formula  case  theory  remark  ⁷¹Ga NMR quadrupolar coupling parameter C_Q [MHz]
amorphous InGaZnO4 quenched at 270 K/ps  Ga atom (bonded to 4 O at 1.80 to 1.87 Å), quenched, defect-free, sample ID 4  r²SCAN with semicore states  such values missed their lab check; a learned potential made the glass  -12.6